Calculated properties

InGaZnO$_4$ quenched into the amorphous state at 270 K ps⁻¹, In atom (with a share of the trapped electrons; neighbours O at 2.19, 2.21, 2.31 and 2.31 Å; nearest metal In at 2.83 Å; 3.45 Å from the defect) at interstitial H (charge -1; as a hydroxyl; nearest metals Ga at 2.5 Å, In at 2.7 Å, Zn at 3.0 Å, In at 3.4 Å and In at 3.5 Å) by LAK ΔSCF on r2SCAN geometries (remark: not checked against measurements; a learned potential made the glass; it may ionize in a larger cell; metals trap two of the electrons, and in HSE06 such forms are almost never as stable as charge +1; without the cell's charged background, about 0.2 eV higher per unit of positive charge) → In 3d binding energy relative to the average for indium in the defect-free film -0.71 eV